Computed values

monoclinic InGaZnO4 (indium gallium zinc oxide) in P2/m, no. 10, O_i–O_i pair, -2 charge state, on the oxygen site having 2 bonds to gallium of 1.89–1.90 Å and 2 to zinc of 1.99–2.34 Å, gallium and zinc arranged in rows
functional: r2SCAN
remark: such values missed their lab check
initial-state ΔEB(O 1s), defective minus perfect crystal, for a single atom 1.3 Å from the defect centre (lower signed value of 2 site types there): -2.64 eV
initial-state O 1s core-level shift (CLS, binding-energy scale) from pristine bulk for one atom in the shell 1.3 Å from the defect center, higher in value of the shell's 2 site classes: 0.59 eV
ΔEB(O 1s) w.r.t. perfect bulk (initial-state approx., 1 atom, 1.7 Å from defect center): 0.12 eV
ΔEB(O 1s) w.r.t. perfect bulk (initial-state approx., 1 atom, 2.6 Å from defect center): -0.63 eV
ΔEB(O 1s) w.r.t. perfect bulk (initial-state approx., 1 atom, 2.7 Å from defect center): -1.13 eV
ΔEB(O 1s) w.r.t. perfect bulk (initial-state approx., 1 atom, 2.9 Å from defect center): -0.97 eV